Formula & Method & Remark & Result \\
\hline
Ge diffusion along the Σ9 (221)[1-10] symmetric tilt grain boundary in fcc Au & PBEsol & the same calculation in r2SCAN missed its lab check & energy penalty for substitutional occupancy by Ge relative to its most stable state there 0.00 eV; energy of the Ge–vacancy pair on the Au lattice sites above the Ge ground-state configuration there 0.45 eV; ΔE$_{int}$ for Ge (interstitial or interstitialcy, relative to the most stable Ge state there) 0.25 eV \\
grain boundary diffusion of Ge along the Σ5 (310)[001] symmetric tilt grain boundary in fcc Cu & PBEsol & the same calculation in r2SCAN missed its lab check & energy penalty for substitutional occupancy by Ge relative to its most stable state there 0.00 eV; energy of the Ge–vacancy pair on the Cu lattice sites above the Ge ground-state configuration there 0.61 eV; ΔE$_{int}$ for Ge (interstitial or interstitialcy, relative to the most stable Ge state there) 0.32 eV \\